Benchmark for Be12Mo (I4/mmm)

Lattice constant a
- calculated, r2SCAN meta-GGA: 7.208 Å
- measured: 7.271 Å (ThMn12 type, X-ray diffraction)
- measured: 7.286 Å (ThMn12 type)